Simulation summary

A Hf atom (in C6H18HfN3; bonded to 3 N, and to 2 Si of the surface) of reacted HfCp(NMe2)3 (split into C6H18HfN3 (on Si and Ti) and C5H5 (on Ti)) on clean (001)-oriented C54 TiSi2 surface (adsorbate coverage of 0.64 per nm²) was studied in PBEsol ΔSCF on r²SCAN+rVV10 geometries (remark: its lab check passed, but had no case like this; the thin slab distorts; the surface is metastable, as it has a lower form; its calibration, in a metal, may not carry over; other products may be lower; less sure for a transition metal in a compound), where its Hf 4f7/2 core-level binding energy relative to E_F (calibrated against one experimental peak) equals 14.67 eV. Within PBEsol ΔSCF on r²SCAN+rVV10 geometries, a surface Hf atom (bonded to 5 O, and to F of the adsorbate; 4.0 Å below the adsorbate-free surface's top heavy atom) beside reacted XeF2 (split into Xe (with no bond to the surface) and 2 × F (on Hf)) on non-crystalline HfO2 carrying 6.7 fluorine atoms per nm² of surface (adsorbate coverage of 0.84 per nm²) (remark: its lab check passed, but had no case like this; one small patch, and a learned potential made the glass; the surface is metastable, as it has a lower form; its calibration, in a metal, may not carry over; other products may be lower; less sure for a transition metal in a compound) is found to have a Hf 4f7/2 core-level binding energy (CLBE, from the surface's pre-adsorption vacuum level, aligned to one measured peak) of 21.94 eV.